Ba2YOsO6 (Fm-3m)
functional: MACE-MPA-0 (machine-learned potential)
remark: not the ground state
volume: 15.2 Å³/atom

Chevrel-phase Mo3Se4, Te incorporated on the Se sublattice (Te_Se) (3-fold site), 1/16 substitution
functional: GFN1-xTB (tight binding)
remark: doubtful: this method may have relaxed the cell to another structure than the given one
calculated widest gap near the Fermi level: 0.336 eV
experimental value: undoped Mo3Se4 (Chevrel phase, R-3): band gap 0 eV (a metal, no gap)

trigonal La1 P2 Rh2 (P3221), neutral H in an interstitial position (H_i), 30-atom simulation cell, with respect to the elemental phases
functional: DFT-HSE06
remark: doubtful: it includes the strain energy of another functional's geometry
defect formation energy: 0.48 eV

(11-20)-oriented hexagonal Au1 C2 Sb1 Ti4 surface (P-6m2), film thickness 7.8 Å
functional: PET-OMat-S (machine-learned potential)
surface energy: 1.70 J/m2

BeZnTe2 (Cm)
functional: DFT-PBEsol
volume: 25.0 Å³/atom

(110)-oriented tetragonal Al5 Fe4 Ni1 surface (P4/mmm), film thickness 4.0 Å
functional: DFT-HSE06
largest spin moment on one atom: 3.007 μB

β-MoGe2 (I4/mmm)
functional: r²SCAN+SOC
density of states within about 0.4 eV of the Fermi level: 0.202 states/eV per atom

orthorhombic Au1 Ba5 Rh2 (Fmmm)
functional: SOGGA
density of states within about 0.4 eV of the Fermi level: 0.663 states/eV per atom

(100)-oriented monoclinic Ag5 Pt7 surface (P2/m), film thickness 17.8 Å
functional: EAM (force field)
surface energy: 2.11 J/m2

tetragonal Pt3 V2 (I4/mmm), neutral Pt antisite on the vanadium site (Pt_V), 25-atom simulation cell
functional: r²SCAN+SOC
density of states within about 0.4 eV of the Fermi level: 0.829 states/eV per atom

orthorhombic Au1 Y2 Zn7 (C222), In incorporated on the Zn sublattice (In_Zn) (site 2 of 5), 1/21 substitution
functional: DFT-r2SCAN
substitution energy: -0.03 eV

monoclinic Hf2 S4 Se2 Ta1 (C2/m), atomically thin sheet, 4 ML
functional: rVV10
work function: 5.29 eV

tetragonal Al5 Ru1 Ti1 (P4/mmm), Au incorporated on the Ru sublattice (Au_Ru), 1/4 substitution
functional: DFT-r2SCAN
density of states within about 0.4 eV of the Fermi level: 0.395 states/eV per atom

monoclinic C2 Cr1 Sc2 (C2/m), Lu incorporated on the Sc sublattice (Lu_Sc) (4-fold site), 1/12 substitution
functional: OFR2
density of states within about 0.4 eV of the Fermi level: 0.592 states/eV per atom

orthorhombic Ge4 Ni1 Pt4 Ru1 (Amm2), neutral Pt monovacancy (V_Pt) (site 2 of 2), 30-atom simulation cell, with respect to the elemental phases
functional: SevenNet-0 (machine-learned potential)
defect formation energy: 0.78 eV

(10-10)-oriented rhombohedral Au1 Rh4 Ti3 surface (R-3m), film thickness 6.3 Å
functional: PET-OMAD-S (machine-learned potential)
surface energy: 2.06 J/m2

M-type LuTaO4, Hf incorporated on the Lu sublattice (Hf_Lu), 1/4 substitution
functional: DFT (LDA)
remark: doubtful
net spin moment of the cell: 0.065 μB
largest spin moment on one atom: 0.031 μB

Ca4Bi2O (I4/mmm), S substituting for O, 1 in 5
functional: DFT-PBEsol
substitution energy: 2.31 eV

tetragonal Nb15 Re1 Rh16 (I4/mmm)
functional: DFT-PBEsol
density of states within about 0.4 eV of the Fermi level: 0.798 states/eV per atom

(010)-oriented orthorhombic Au1 Ga1 Se2 surface (Pna21), film thickness 8.5 Å
functional: optB86b-vdW
remark: doubtful: it includes the strain energy of another functional's geometry
surface energy: 0.29 J/m2

TiRhGe, (11-20) film, about 9 Å thick (on the ordered crystal's own axes)
functional: DFT-PBEsol
lattice constant a: 5.351 Å
lattice constant b: 7.466 Å
mean distance to the nearest neighbour: 2.528 Å
height between the outermost atoms: 6.817 Å

monoclinic Ge4 Hf2 O15 S1 Sn2 (Cm), two solute atoms far from each other
functional: mBEEF
remark: doubtful: it includes the strain energy of another functional's geometry
interaction energy of the pair (negative for attraction): -0.780 eV

(110)-oriented tetragonal Pt2 Ru1 Sc3 surface (P4/mmm), film thickness 4.6 Å
functional: optPBE-vdW
remark: doubtful
density of states within about 0.2 eV of the Fermi level: 0.692 states/eV per atom

(10-11)-oriented rhombohedral Bi1 La1 O3 surface (R-3), film thickness 10.2 Å
functional: DFT-HSE06
calculated band gap: 3.89 eV